DFT results

a (101)-oriented α-cristobalite GeO2 surface (space group P4_12_12) (film thickness 8.2 Å) was studied in LDA, where its ionisation energy equals 8.7 eV.
a (010)-oriented Al2Ga3N2Sb3 surface (space group Cm) (film thickness 5.7 Å) was studied in PBEsol, where its ionisation energy equals 5.0 eV.
a (110)-oriented intermetallic Ti2Co surface (space group I4/mmm) (film thickness 10.4 Å) was studied in r2SCAN (remark: doubtful), where its electron work function equals 4.0 eV.
Within MACE-MPA-0 (machine-learned potential), CaBi2O6 (space group P-31m) is found to have a bulk modulus K of 80 GPa.
A sheet of InSiTe3 (space group P-31m) (1 layer) was studied in HSE06+D3, where its mean distance to the closest neighbouring atom equals 2.562 angstrom, its vertical distance between the top and bottom atoms equals 3.774 angstrom and its cell length a equals 7.053 angstrom.
Within r2SCAN, neutral interstitial germanium (Ge_i) in C3Ge6Si5 (space group Cm) (28-site supercell) is found to have a N(E) within ~0.4 eV of EF of 0.112 states/eV per atom.
Within HSE06, Cd3Hg4STe6 (space group Cm) (remark: doubtful: it includes the strain energy of another functional's geometry) is found to have a formation energy per atom of -0.4 eV/atom.
Neutral interstitial strontium (Sr_i) in strontium calcium gallium oxide (SrCaGa4O8) (space group Imm2) (28-site supercell) was studied in GW (G0W0@r2SCAN), where its calculated max. energy gap near EF equals 4.416 eV and its calculated E_gap (HOMO-LUMO) equals 4.416 eV.
Within MS-B86bl, zirconium-site titanium (Ti_Zr) in intermetallic Hf2Zr2Al3 (space group P6/mmm) (substituted fraction x = 1/12) (remark: doubtful: it includes the strain energy of another functional's geometry) is found to have an energy of substitution of 0.5 eV.
As substituting for P in Zn4P6N12S (space group I-43m) (1 in 12) was studied in r2SCAN, where its cell length a equals 8.209 angstrom, its average distance from the impurity site to the 4 nearest atoms equals 1.759 angstrom and its relative variation of the volume per atom equals 1.208 %.
Within HSE06@PBE, the (110) surface of pyrite-type MgTe2 (space group Pa-3) (5.0 Å film) is found to have a calculated VBM–CBM gap of 1.8 eV.
Co substituting for Pt (site 2 of 3) in ZrTi4Pt3Si8 (space group Pm) (1 in 6) was studied in r2SCAN, where its cell length a equals 6.987 angstrom, its length of lattice vector b equals 3.672 angstrom, its cell parameter along the c axis equals 9.494 angstrom, its average distance from the impurity site to the 7 nearest atoms equals 2.406 angstrom and its relative variation of the volume per atom equals -1.936 %.